Simulation summary

the V-Pt compound VPt7 [Fm-3m, No. 225] (under 2 GPa) was studied in DFT (PBEsol) (remark: doubtful), where its magnetic moment per atom equals 0.1 μ_B/atom. Zr2Fe8SiGe3 [Amm2] (spins alternating (100) planes) was studied in DFT (PBEsol), where its magnetic moment per atom equals 0.0 μ_B/atom. the Re-Fe-Co-Ni compound Re4Fe2CoNi3 [P4mm, No. 99] was studied in HSE06 hybrid DFT, where its magnetic moment per atom equals 0.8 μ_B/atom. the Co-Ni-Ru compound Co3Ni3Ru2 [Pmmm, No. 47] was studied in HSE06 hybrid DFT, where its magnetic moment per atom equals 1.4 μ_B/atom. Within v2-sregTM, zirconium cobalt nickel germanide (ZrCo5NiGe6) [Cmm2, No. 35] (ε_biax = +1% in the (010) plane) is found to have a magnetic moment per atom of 0.0 μ_B/atom. the V-Ag compound VAg3 [Pm-3m, No. 221] was studied in r²SCAN+rVV10, where its magnetic moment per atom equals 0.9 μ_B/atom. VW2Se4Te2 [P3m1, No. 156] (ε_biax = -2% in the (0001) plane) was studied in rVV10, where its magnetic moment per atom equals 0.1 μ_B/atom. Within HSE06 hybrid DFT, Magnéli phase V8O15 (uniaxial strain ∥ [010]: +2.25%) is found to have a magnetic moment per atom of 0.4 μ_B/atom. Within DFT (PBEsol), Ti3Se4 [C2/m] (remark: doubtful) is found to have a magnetic moment per atom of 0.0 μ_B/atom. CuFeAg2P2O8 [P-4, No. 81] (+3% uniaxial deformation along [001], cell otherwise fixed) was studied in r2SCAN meta-GGA, where its magnetic moment per atom equals 0.4 μ_B/atom. sodium scandium titanium sulfide (Na2ScTiS4) [P2/m, No. 10] was studied in r2SCAN meta-GGA, where its magnetic moment per atom equals 0.1 μ_B/atom. the Fe-Pd-Mn compound FePd4Mn4 [C2/m, No. 12] was studied in HSE06 hybrid DFT (remark: not the ground state), where its magnetic moment per atom equals 2.4 μ_B/atom. Within DFT (PBEsol), zirconium manganese boride (Zr2Mn6B) [Fm-3m, No. 225] (up-up-down spin configuration) (remark: doubtful) is found to have a magnetic moment per atom of 0.5 μ_B/atom. CoPt3Ni12 [P4/mmm] was studied in TM, where its magnetic moment per atom equals 0.7 μ_B/atom. the Fe-Co-Ni compound FeCo3Ni4 [Immm, No. 71] was studied in PBEsol+SOC, where its magnetic moment per atom equals 1.3 μ_B/atom. TaCo7 [Fm-3m] was studied in r2SCAN meta-GGA, where its magnetic moment per atom equals 1.2 μ_B/atom.